Crystal; System; Theory; Remark; Result
O interstitial near the amorphous Al2O3/amorphous InGaZnO4 interface; 3.9 Å into the amorphous InGaZnO4 from interface 1, bonded to 1 Ga + 2 O at charge +2, bonded to 1 Ga + 2 In at charge -2; HSE06; "one site in one model; its depth differs with its charge; this method missed its lab check; includes rebonding"; "vertical level above valence band of amorphous InGaZnO4 (charge +1 to 0) 3.19 eV; relaxation energy after the vertical transition (charge +1 to 0) 1.93 eV; mass-weighted displacement ΔQ between the charge states (+1/0) 21.5 amu^½ Å"
near-interface oxygen vacancy in a-SiO2/a-InGaZnO4, structural model 2; 1.2 Å into the amorphous InGaZnO4 from interface 1, at a site bonded to 1 In + 2 Zn; HSE06; "one site in one model; one charge is only metastable; the defect moves or rebonds away from this site; a nearby site is lower; not converged with the cell's size; a lower structure may be missing; this method missed its lab check; includes rebonding"; "vertical level above valence band of amorphous InGaZnO4 (charge +1 to +2) 1.24 eV; mass-weighted displacement ΔQ between the charge states (+2/+1) 11.6 amu^½ Å"